DFT results

crystal & symmetry & system & method & calculated band-gap energy [eV] \\
\hline
Ag2 K1 P1 Se4 & I-42m & (100) slab, 6.8 Å slab & HSE06 & 2.22 \\
Sc2Si3 & Fdd2 & - & PBEsol & 0.00 \\